In6NPAs4 in C2, neutral antisite P on the As sublattice (site 2 of 4), 36-atom cell by HISS -> calculated widest gap near the Fermi level 0.518 eV, calculated gap between filled and empty levels 0.518 eV
WCu4 in Pm, neutral O at an interstitial site, 30-atom cell by vdW-DF-cx -> density of states within about 0.4 eV of the Fermi level 0.499 states/eV per atom